Computed values

| compound | space group | case | functional | remark | result |
|---|---|---|---|---|---|
| Au6Ag5Ge(001) | Immm | 18.3 Å slab | SG4 | - | work function Φ 4.50 eV |
| Rb2CdNiF6 | Fm-3m | neutral F vacancy, 30-atom cell | PBEsol | not the ground state | total spin magnetic moment of the cell 5 μ_B; max. atomic spin moment m_s 1.623 μ_B |
| TiCrAs | P-62m | - | r2SCAN | - | N(E) within ~0.4 eV of E_F 0.708 states/eV per atom |
| FeCo4Pt | P6/mmm | (10-10) surface, 6.9 Å film | r2SCAN | - | net spin moment 1.84 μ_B/atom |
| Hf2Cr3Si | P6_3/mmc | - | LDA | - | N(E) within ~0.4 eV of E_F 0.922 states/eV per atom |
| Bi2Sb4SeTe8 | Cm | - | r2SCAN+D3(BJ) | - | volume per atom 33.0 A^3/atom |
| Ag2Cu3 | Fmmm | - | r2SCAN | - | computed E_gap 0.00 eV |
| Sr6RhGa2(10-10) | P-62m | 22.9 Å slab | HSE06 | - | N(E) within ~0.2 eV of E_F 0.572 states/eV per atom |
| MgY2Se3 | - | (001)-oriented film, thickness ≈ 9 Å, indices referred to the ordered cell, Sc substituted for the outermost Y | HSE06 | - | N(E) within ~0.2 eV of E_F 0.463 states/eV per atom |
| lakargiite (calcium zirconate) | - | C-on-O substitution (3-fold site), substituted fraction x = 1/24 | PBEsol | - | energy of substitution 9.35 eV |
| MoMnAs | - | (110)-oriented film, thickness ≈ 8 Å, indices referred to the ordered cell, Cr substituted for the outermost Mn | PBEsol | - | N(E) within ~0.2 eV of E_F 0.668 states/eV per atom; spin polarization ratio near the Fermi energy -3.69 %; max. atomic spin moment m_s 1.572 μ_B |
| Nb2Pt9Au | P4/mmm | neutral Pt-site vacancy (site 4 of 4), simulation box of 24 atoms | PBEsol | - | N(E) within ~0.4 eV of E_F 0.526 states/eV per atom |
| TiRu3P2(010) | Pmc2_1 | 6.8 Å slab | r2SCAN+D3(BJ) | doubtful: it includes the strain energy of another functional's geometry | specific surface energy 2.80 J m-2 |
| V3Ga2(100) | P4/mbm | 9.8 Å slab | HISS | - | work function Φ 4.36 eV |
| neptunium diantimonide (NpSb2) | Cmce | - | PBEsol+SOC | - | net spin moment 1.10 μ_B/atom |
| Mg5Rh6Bi(010) | Cmmm | 13.2 Å slab | HSE06 | - | N(E) within ~0.2 eV of E_F 0.310 states/eV per atom |